TiN(111), with a full layer of O in the places of the next N, and H on one O in three, reaction O-H* + CoCp(CO)2 → O-Co(CO)2* + CpH (CoCp(CO)2 = dicarbonyl(cyclopentadienyl)cobalt), 0.93 nm² cell
functional: optB88-vdW//r2SCAN+rVV10
remark: r2SCAN+rVV10 missed its lab check on barriers; a structure isn't fully relaxed; an approximate top, which may be no true saddle; its electronic state is in doubt; the path was followed in a higher electronic state
activation barrier from the adsorbed state: 1.14 eV
energy of the transition state with respect to the separated reactants: 0.11 eV